compound	system	theory	remark	C_Q(⁶⁷Zn) [MHz]
amorphous InGaZnO4	Zn atom (bonded to 4 O; to 5 O without the defect; 2.30 Å from the defect) at an O vacancy holding one H (charge -1; as H on metal; the missing O was bonded to 1 In, 1 Ga and 2 Zn; nearest metals Ga at 2.0 Å, In at 2.1 Å, Zn at 2.3 Å, Zn at 2.4 Å and In at 3.6 Å)	HSE06 on r²SCAN geometries	such values missed their lab check; a learned potential made the glass; it may ionize in a larger cell; metals trap two of the electrons, and in HSE06 such forms are almost never as stable as charge +1; the sign means little, as η is near 1	-29.6